Computed values

In experiments on FeCo (Pm-3m), the ordered moment is 3 μB (B2, for Fe, ordered alloy, approximate value, polarised neutron diffraction) and the saturation magnetisation is 2.433 T (wairauite). With OFR2, we obtain for B2 FeCo a largest atomic moment of 2.88 μB, a magnetisation of 2.41 T, a size of the spin polarisation at Fermi level of 54 % and a lead of parallel spins over the best other order of 240 meV per magnetic atom.